Calculated properties

Within r²SCAN+rVV10 shifted to the HSE06 gap, N2 Na1 O8 (P$\bar{1}$) is found to have a static index of refraction (electronic only) of 2.58.

Within r²SCAN+U shifted to the HSE06 gap, Cr1 F8 Na2 Rb1 (P$\bar{1}$) is found to have a static index of refraction (electronic only) of 1.52, an ε$_{inf}$ of 2.31, a refractive index at 589 nm of 1.54, an optical birefringence (λ → ∞) of 0.156, an optical birefringence at 589 nm of 0.187 and an Abbe value of 27.

Within r²SCAN+U+rVV10 shifted to the HSE06 gap, Br7 Fe2 Rb2 (P1) is found to have a static index of refraction (electronic only) of 1.85, an ε$_{inf}$ of 3.44, a refractive index at 589 nm of 2.03, an optical birefringence (λ → ∞) of 0.057, an optical birefringence at 589 nm of 0.207 and a direct optical absorption onset E$_{onset}$ at 1 μm⁻¹ of 1.60 eV.

Within r²SCAN+U+rVV10 shifted to the HSE06 gap, MnOF2 (P-1) is found to have a static index of refraction (electronic only) of 1.43, an ε$_{inf}$ of 2.05, a refractive index at 589 nm of 1.45, an optical birefringence (λ → ∞) of 0.103, an optical birefringence at 589 nm of 0.107 and an Abbe value of 45.

Within r²SCAN+rVV10 shifted to the HSE06 gap, Ce1 In1 S5 Sr2 (Cmc2$_1$) is found to have a static index of refraction (electronic only) of 2.18, an ε$_{inf}$ of 4.76, a refractive index at 589 nm of 2.25, an optical birefringence (λ → ∞) of 0.016, an optical birefringence at 589 nm of 0.019 and a direct optical absorption onset E$_{onset}$ at 1 μm⁻¹ of 3.11 eV.

Within r²SCAN+U+rVV10 shifted to the HSE06 gap, Br2 Co1 F2 Tl2 (C2/m) is found to have a static index of refraction (electronic only) of 2.03, an ε$_{inf}$ of 4.11, a refractive index at 589 nm of 2.09, an optical birefringence (λ → ∞) of 0.050, an optical birefringence at 589 nm of 0.058 and an Abbe value of 23.

Within r²SCAN shifted to the HSE06 gap, Li$_2$IrO$_3$ (lithium iridate) (C2/c) is found to have a static index of refraction (electronic only) of 2.65, an ε$_{inf}$ of 7.05, a refractive index at 589 nm of 3.24, an optical birefringence (λ → ∞) of 0.496, an optical birefringence at 589 nm of 1.700 and a direct optical absorption onset E$_{onset}$ at 1 μm⁻¹ of 1.73 eV.

Ho1 O3 V1 (P2$_1$/c) was studied in r²SCAN+U shifted to the HSE06 gap, where its static index of refraction (electronic only) equals 2.15, its ε$_{inf}$ equals 4.61, its refractive index at 589 nm equals 2.23, its optical birefringence (λ → ∞) equals 0.090, its optical birefringence at 589 nm equals 0.162 and its Abbe value equals 14.

Na2CrF8 (C2/m) was studied in r²SCAN shifted to the HSE06 gap, where its static index of refraction (electronic only) equals 1.67, its ε$_{inf}$ equals 2.79, its refractive index at 589 nm equals 1.75, its optical birefringence (λ → ∞) equals 0.175, its optical birefringence at 589 nm equals 0.217 and its direct optical absorption onset E$_{onset}$ at 1 μm⁻¹ equals 2.42 eV.

K3 Se6 U1 Y2 (C2/m) was studied in r²SCAN+rVV10 shifted to the HSE06 gap, where its static index of refraction (electronic only) equals 2.36, its ε$_{inf}$ equals 5.59, its refractive index at 589 nm equals 2.11, its optical birefringence (λ → ∞) equals 0.255, its optical birefringence at 589 nm equals 0.103 and its direct optical absorption onset E$_{onset}$ at 1 μm⁻¹ equals 1.23 eV.